{"compound": "ferroelectric Pca2_1 Hf0.5Zr0.5O2(001) film sandwiched between Mo(110) electrodes under short-circuit conditions", "system": "8 cation planes thick, ordered alloy, bcc Mo strained to fit the film, single domain, polarization counted from cubic fluorite, with Sn in place of all the outermost cations at its top interface", "method": "RPBE on r2SCAN+rVV10 geometries", "remark": "not checked against measurements; an interface reacted", "shift in the average of the top and bottom electron barriers on switching the polarization from down to up [eV]": -0.25, "energy of the up-polarized state relative to the down-polarized state [J m⁻²]": -0.82}
{"compound": "a shorted capacitor of polar (Pca21) HfO2 (111) between Ru(0001) electrodes", "system": "6 cation planes thick, hcp Ru strained to fit the film, abrupt single-domain model, polarization counted from cubic fluorite, with 1/2 O removed and 1/2 N added for each outermost cation at its top interface", "method": "LDA on r2SCAN+rVV10 geometries", "remark": "not checked against measurements", "shift in the average of the top and bottom electron barriers on switching the polarization from down to up [eV]": -0.19, "energy of the up-polarized state relative to the down-polarized state [J m⁻²]": -0.23}
{"compound": "a shorted capacitor of wurtzite Al0.67Sc0.33N (0001) between Mo(110) electrodes", "system": "8 cation planes thick, ordered alloy with zigzag chains of the rarer cation, bcc Mo strained to fit the film, single domain, with Si in place of all the outermost cations at its top interface", "method": "r2SCAN+rVV10", "remark": "not checked against measurements; an interface reacted", "shift in the average of the top and bottom electron barriers on switching the polarization from down to up [eV]": 0.45, "energy of the up-polarized state relative to the down-polarized state [J m⁻²]": -0.30, "top-electrode voltage that equalises the energies of the two polarisation states (to first order) [V]": 0.14}
{"compound": "shorted capacitor with a tetragonal PbTiO3 (001) ferroelectric layer (P4mm) on SrRuO3(001) with SrO termination and under Pd(001)", "system": "17 cation planes thick, ending in TiO2, cubic perovskite SrRuO3 and fcc Pd strained to fit the film, abrupt single-domain model", "method": "LDA on r2SCAN+rVV10 geometries", "remark": "not checked against measurements; sensitive to spin; a band edge is near the Fermi level in r2SCAN+rVV10, so carriers may spill into the film; carriers spilled into the film in r2SCAN+rVV10, so barriers and fields reflect a pinned band edge, not the interface", "shift in the average of the top and bottom electron barriers on switching the polarization from down to up [eV]": 0.29}
{"compound": "shorted metal-ferroelectric-metal structure of Pca2_1 ZrO2(001) with Ti-terminated TiN(111) as top and bottom electrodes", "system": "8 cation planes thick, rock-salt TiN strained to fit the film, abrupt single-domain model, polarization counted from cubic fluorite, with 1/2 O added and 1/2 H added for each outermost cation at its top interface", "method": "TASK on r2SCAN+rVV10 geometries", "remark": "not checked against measurements; a band edge is near the Fermi level in r2SCAN+rVV10, so carriers may spill into the film; electrons in the film probably pin an interface's barrier", "shift in the average of the top and bottom electron barriers on switching the polarization from down to up [eV]": 0.38}
{"compound": "shorted metal-ferroelectric-metal structure of Pca2_1 Hf0.5Zr0.5O2(001) with Ta-terminated TaN(111) as top and bottom electrodes", "system": "8 cation planes thick, ordered alloy, rock-salt TaN strained to fit the film, abrupt single-domain model, polarization counted from cubic fluorite, with 1/2 O removed for each outermost cation at its top interface", "method": "LDA on r2SCAN+rVV10 geometries", "remark": "not checked against measurements; an electrode reconstructed", "shift in the average of the top and bottom electron barriers on switching the polarization from down to up [eV]": -0.68, "energy of the up-polarized state relative to the down-polarized state [J m⁻²]": 0.05}
{"compound": "MFM capacitor at 0 V (ferroelectric: Pca21 Hf0.5Zr0.5O2 (111), both electrodes: Ir (111))", "system": "6 cation planes thick, ordered alloy, fcc Ir strained to fit the film, abrupt single-domain model, polarization counted from cubic fluorite, with 1 O added for each outermost cation at its top interface", "method": "TASK on r2SCAN+rVV10 geometries", "remark": "not checked against measurements", "shift in the average of the top and bottom electron barriers on switching the polarization from down to up [eV]": -0.15}
{"compound": "polar Pca2_1 Hf0.5Zr0.5O2(001) slab between two RuAl(110) electrodes held at the same potential", "system": "8 cation planes thick, ordered alloy, CsCl-type RuAl strained to fit the film, abrupt single-domain model, polarization counted from cubic fluorite, with 1/2 F added for each outermost cation at its top interface", "method": "PBEsol on r2SCAN+rVV10 geometries", "remark": "not checked against measurements", "shift in the average of the top and bottom electron barriers on switching the polarization from down to up [eV]": 0.27, "energy of the up-polarized state relative to the down-polarized state [J m⁻²]": -0.35}
{"compound": "a shorted capacitor of polar (Pca21) Hf0.5Zr0.5O2 (001) between N-ended TiN(111) electrodes", "system": "8 cation planes thick, ordered alloy, rock-salt TiN strained to fit the film, abrupt single-domain model, polarization counted from cubic fluorite, with 1/2 O added for each outermost cation at its top interface", "method": "RPBE on r2SCAN+rVV10 geometries", "remark": "not checked against measurements; an electrode reconstructed", "shift in the average of the top and bottom electron barriers on switching the polarization from down to up [eV]": -1.25, "energy of the up-polarized state relative to the down-polarized state [J m⁻²]": 0.12}
{"compound": "MFM capacitor at 0 V (ferroelectric: Pca21 Hf0.5Zr0.5O2 (111), both electrodes: Rh (111))", "system": "6 cation planes thick, ordered alloy, fcc Rh strained to fit the film, abrupt single-domain model, polarization counted from cubic fluorite, with 1 O added for each outermost cation at its top interface", "method": "TASK on r2SCAN+rVV10 geometries", "remark": "not checked against measurements", "shift in the average of the top and bottom electron barriers on switching the polarization from down to up [eV]": 0.09}
{"compound": "wurtzite Al0.67Sc0.33N(0001) film sandwiched between two W(110) electrodes under short-circuit boundary conditions", "system": "8 cation planes thick, ordered alloy with zigzag chains of the rarer cation, bcc W strained to fit the film, abrupt single-domain model, with 1 N added for each outermost cation at its top interface", "method": "RPBE on r2SCAN+rVV10 geometries", "remark": "not checked against measurements; an electrode reconstructed", "shift in the average of the top and bottom electron barriers on switching the polarization from down to up [eV]": -0.35, "energy of the up-polarized state relative to the down-polarized state [J m⁻²]": -2.06}
{"compound": "shorted capacitor of wurtzite Al0.67Sc0.33N (0001) on Mo(110) and under Ru(0001)", "system": "8 cation planes thick, ordered alloy with zigzag chains of the rarer cation, bcc Mo and hcp Ru strained to fit the film, abrupt single-domain model", "method": "LDA on r2SCAN+rVV10 geometries", "remark": "not checked against measurements", "shift in the average of the top and bottom electron barriers on switching the polarization from down to up [eV]": -0.09}
{"compound": "a shorted capacitor of polar (Pca21) Hf0.5Zr0.5O2 (001) between W(110) electrodes", "system": "8 cation planes thick, ordered alloy, bcc W strained to fit the film, abrupt single-domain model, polarization counted from cubic fluorite, with Hf in place of all the outermost cations at its top interface", "method": "r2SCAN+rVV10", "remark": "not checked against measurements", "shift in the average of the top and bottom electron barriers on switching the polarization from down to up [eV]": -0.02, "energy of the up-polarized state relative to the down-polarized state [J m⁻²]": 0.02, "top-electrode voltage that equalises the energies of the two polarisation states (to first order) [V]": -0.01}
{"compound": "short-circuited TiN(111)/wz-Al0.67Sc0.33N(0001)/TiN(111) heterostructure with each electrode terminated by its Ti plane", "system": "8 cation planes thick, ordered alloy with zigzag chains of the rarer cation, rock-salt TiN strained to fit the film, abrupt single-domain model, with Mo in place of the metal of the electrode's first plane at its top interface", "method": "LDA on r2SCAN+rVV10 geometries", "remark": "not checked against measurements; the electrode is strained by up to 5.6%; an electrode reconstructed", "shift in the average of the top and bottom electron barriers on switching the polarization from down to up [eV]": -0.09, "energy of the up-polarized state relative to the down-polarized state [J m⁻²]": -0.62}